First-principles data

compound	space group	functional	remark	result
tetragonal O19Sc2Zr8	P-4m2	DFT (r2SCAN)	-	formation energy -3.69 eV/atom
monoclinic CrNpO6Sr2	C2/m	r2SCAN+U	-	formation energy -3.09 eV/atom
tetragonal CeSiSm	I4/mmm	r2SCAN+rVV10	4f moments left out	net magnetic moment 0.37 μB/atom
YSc2Te	Pnma	DFT (r2SCAN)	the magnetic order is undecided	net magnetic moment 0.05 μB/atom